Ba3CaAlO8As (Pc) | r2SCAN | magnetization M 0.00 Bohr magnetons per atom
Ga5LuNd2O12 (I-42d) | G₀W₀@r²SCAN (remark: 4f levels left out) | lowest direct r2SCAN+G0W0 bandgap 5.67 eV | minimum direct gap minus fundamental gap from G0W0 on top of r2SCAN 0.00 eV